Calculated properties

Compound & Symmetry & Case & Functional & Remark & γ$_{surf}$ [J m-2] & experiment \\
\hline
(010) MoPt2-type VNi$_{2}$ surface & - & thickness t = 7.0 Å & MACE-MPA-0 (machine-learned potential) & - & 2.88 & - \\
InGaAsSb & P3m1 & (11-20) surface, 6.5 Å film & PET-OMat-S (machine-learned potential) & - & 0.40 & - \\
(11$\bar{2}$0) rhombohedral Ga1 P1 surface & #166 & thickness t = 5.8 Å & PET-OMAD-S (machine-learned potential) & - & 0.90 & Ga1 P1 (zinc-blende, F-43m): surface energy = 1.9 J/m² ((110) face) \\
(110) tetragonal Ru2 Ta1 Ti1 surface & #123 & thickness t = 8.7 Å & DFT-PBEsol & - & 2.54 & - \\
tetragonal SrC2 & I4/mmm & (110) surface, 5.8 Å film & r2SCAN+D3(BJ) & - & 0.49 & - \\
(0001) hexagonal NbSi$_{2}$ surface & - & thickness t = 8.8 Å & DFT-r2SCAN & doubtful: it includes the strain energy of another functional's geometry & 2.37 & - \\
(11$\bar{2}$0) hexagonal Mo1 N1 surface & #194 & thickness t = 5.7 Å & DFT-r2SCAN & - & 2.46 & - \\
(010) monoclinic B2 Fe1 Ni1 surface & #11 & thickness t = 7.5 Å & PET-MAD-S 1.6 (machine-learned potential) & - & 3.04 & - \\
(010) monoclinic Al1 Cu3 In2 O6 surface & #12 & thickness t = 9.6 Å & DFT (LDA) & doubtful: it includes the strain energy of another functional's geometry & 1.24 & - \\
(001) rutile MnF$_{2}$ surface & - & thickness t = 5.0 Å & WC & not the ground state; doubtful: it includes the strain energy of another functional's geometry & 0.59 & - \\
NbIrGe & Pnma & (001) surface, 7.5 Å film & DFT-PBE & - & 2.20 & - \\
(11$\bar{2}$0) rhombohedral Mg1 S1 Se4 Zn4 surface & #160 & thickness t = 8.0 Å & DFT-PBEsol & - & 0.41 & - \\